DFT results

Formula	Space group	Case	Theory	Remark	Result	expt.
Cd3BeS2Se2	Cmm2	-	r²SCAN	-	elastic Debye temperature 246.9 K	-
rock-salt HgS	Fm-3m	R3m before relaxation	DFT-LDA	-	density of states within about 0.4 eV of the Fermi level 0.387 states/eV per atom	-
orthorhombic NiCo5Fe6	Pmmm	-1.6% strain applied along the [010] axis	GGA-PBE	-	volume 11 Å³ per atom	-
orthorhombic Sn2Cu3Ni3	Pmm2	-1% (001) biaxial strain	GGA-PBE	-	volume 14 Å³ per atom	-
monoclinic GaInO3	C2/m	-1.5% strain applied along the [010] axis	PBE+D4	-	computed smallest direct gap 1.558 eV	unstrained GaInO3 (β-Ga2O3 type, C2/m): band gap = 3.3 eV (approximate)
orthorhombic TaSrNO2	Ama2	-	GGA-PBE	doubtful: it includes the strain energy of another functional's geometry	energy relative to the I4/mcm structure -46.06 meV/atom	-
trigonal AlGdO3	P3m1	-	r²SCAN+rVV10	-	net moment 1.4 μB per atom	-
monoclinic Rb2Cs2NCl	Pm	-	DFT-LDA	-	energy of formation -0.4 eV per atom	-
RuNiSi2	P21	-	rev-vdW-DF2	-	computed band gap 0.0 eV	-
trigonal ordered Mg0.5Zn0.5Te	P3m1	biaxially strained by +4.5% in the (11-20) plane, cell otherwise fixed	HSE06@PBE	-	computed smallest direct gap 1.715 eV	-
TaCo7	P4/mmm	on the lattice of MnCo7	DFT-LDA	-	net moment 0.8 μB per atom	-
monoclinic VMoTa2C4	C2/m	+1% (001) biaxial strain	r²SCAN	-	lattice constant a 10.28 Å; lattice constant b 3.133 Å; lattice constant c 5.355 Å; density 10.90 g/cm³; mean distance to the nearest neighbour 2.165 Å; shortest distance from C to its first shell of neighbours 2.147 Å	-
Cs2YAsSe	P-6m2	+1% biaxial strain in the (0001) plane	PBE0	doubtful: the step to a band edge, which was taken from another method's bands, may not hold here	computed smallest direct gap 1.251 eV	-
2H-WSe2	-	+1.6% strain along the [1-100] axis, no transverse cell relaxation	MACE-MPA-0+D3(BJ) (machine-learned potential)	-	lowest optical phonon at the zone centre (negative if imaginary) 20.20 cm⁻¹	-
trigonal Si6C5Ge	P3m1	under 4.5 GPa	GGA-PBEsol	-	volume 12 Å³ per atom	-
Zn2SiO4	I-42d	+3.6% uniaxial strain along [001]	GGA-PBEsol	-	mean transverse strain -1.524 %	-
hexagonal ordered W0.5Mo0.5STe	P-6m2	-	MACE-MPA-0+D3(BJ) (machine-learned potential)	-	lowest optical phonon at the zone centre (negative if imaginary) 16.34 cm⁻¹	-
AlB7N8	Cm	-	PBE+D3(BJ)	-	computed band gap 1.7 eV	-
InBNP	R3m	-	SevenNet-l3i5+D3(BJ) (machine-learned potential)	-	lowest optical phonon at the zone centre (negative if imaginary) 132.2 cm⁻¹	-
delta-TiH2	Fm-3m	-2.25% biaxial strain in the (110) plane	r²SCAN	-	density of states within about 0.2 eV of the Fermi level 0.381 states/eV per atom; energy relative to the unstrained cell -0.958 meV/atom; mean in-plane stress, positive in tension -1.720 GPa	-
hexagonal GaCo3NbTa	P-6m2	-	PET-OMat-S (machine-learned potential)	-	volume 13 Å³ per atom	-
Ba3ZrTi2O9	Pmm2	-	r²SCAN	-	computed band gap 2.6 eV	-
hexagonal Co5Ru3V2Ti2	P63/mmc	-	GGA-PBE	-	volume 13 Å³ per atom	-
MgS	P63mc	-	HSE06@PBE	-	computed band gap 4.5 eV	-
GeSSe	-	sheet	GGA-PBEsol	doubtful	mean in-plane Young's modulus of the sheet 22.53 N/m	-
TiSn2S6	P-3m1	-	r²SCAN	-	computed smallest direct gap 0.795 eV	-
elpasolite InNaCs2Cl6	-	-	GGA-PBE	-	Poisson's ratio (Hill average) 0.267; longitudinal speed of sound in a polycrystal 3.107 km/s; transverse speed of sound in a polycrystal 1.753 km/s; elastic Debye temperature 184.8 K	-
hexagonal ordered InGa0.5Al0.5Se3	P-6m2	-	PBEsol+D3	-	lowest optical phonon at the zone centre (negative if imaginary) -123.2 cm⁻¹	-
orthorhombic AlGa2In3Sb6	C222	-	PET-OMAD-S (machine-learned potential)	-	bulk modulus 43 GPa	-
rhombohedral Mn3CrGe4	R3	-3.6% strain applied along the [0001] axis	PET-OMat-S (machine-learned potential)	-	energy relative to the unstrained cell 12.00 meV/atom; uniaxial stress, positive in tension -7.503 GPa	-
TbNi4P2	P42/mnm	-	GGA-PBE	-	volume 13 Å³ per atom	-
GeSb2Se4	-	freestanding sheet, +1% in-plane uniaxial strain perpendicular to the shortest lattice vector	rev-vdW-DF2	-	work function 5.0 eV	-